Calculations on the titanium platinum silicide TiPtSi₂ (P4/mmm) with MACE-MPA-0 (machine-learned potential) yield a V/N of 13.8 Å3/atom.
Calculations on a two-dimensional (2D) nanosheet of S₃Se₃TaW₂ with DFT (r2SCAN) yield an average DOS within approximately ±0.2 eV of the Fermi level of 0.348 states/eV per atom.
With DFT-PBE, we obtain for the manganese nickel germanide Mn₄NiGe (P4/mcc) a V/N of 13.4 Å3/atom.
Calculations on MgGaAlO4 (Imma) (-0.8% uniaxial strain along [100]) with DFT-PBEsol yield a maximum distance from Al to its first-shell neighbors of 1.932 Å and an average Poisson strain of 0.223 %.
Calculations on ordered HgSe₀.₄Te₀.₆ (C2) ((001) in-plane biaxial strain of +1.5%) with DFT-PBE yield an energy difference ΔE with respect to the unstrained lattice of 2.115 meV/atom and an average in-plane normal stress (+ tensile, − compressive) of 0.669 GPa.
Calculations on ordered Hf₀.₅Ti₀.₅O₂ (P2₁/m) with DFT-PBE yield a V/N of 11.0 Å3/atom.
With DFT (LDA), we obtain for ClNi₃SbY₂ (R3m) an average DOS within approximately ±0.2 eV of the Fermi level of 0.689 states/eV per atom.
Calculations on the magnesium zinc oxide MgZn₂O₃ (C2/m) (C2/m atomic arrangement with 44% mixed pairs) with DFT-PBEsol yield a crystallographic density D_x of 5.857 g/cc, an average nearest-neighbor distance of 2.113 Å, an a of 15.60 Å, a b-axis lattice constant of 3.011 Å, a lattice parameter c of 5.195 Å and a lattice angle β of the conventional cell of 109.4 degrees.
Calculations on ordered In₀.₇₅Ga₀.₂₅Se (P3m1) ((0001) in-plane biaxial strain of -1%) with HSE06@PBE yield a computed energy band gap of 1.14 eV.
Calculations on Ge₂N₄Si (Cc) with GLLB-SC yield a computed minimum direct energy gap of 4.341 eV.
Calculations on Pb₂ZrTiO₆ (lead zirconate titanate 50/50) (Fm-3m) with MACE-MPA-0 (machine-learned potential) yield a V/N of 13.6 Å3/atom.
With MACE-MPA-0 (machine-learned potential), we obtain for CaTeO₄ (calcium tellurate) (P6₂22) a minimum optical phonon frequency ω_min at the Γ point (imaginary modes negative) of -37.84 1/cm.
With SevenNet-0+D3(BJ) (machine-learned potential), we obtain for LuScSi2O7 (C2) (at 4 GPa) a V/N of 11.7 Å3/atom.
Calculations on intermetallic Pt₃Ag₅ (Pm) with DFT-PBE yield a V/N of 16.9 Å3/atom.
With AM05, we obtain for YInO₃ (yttrium indate) (R32) a computed minimum direct energy gap of 2.871 eV.
With SCAN, we obtain for the lead hafnium titanium oxide Pb₂HfTiO₆ (P4mm) a computed energy band gap of 2.82 eV.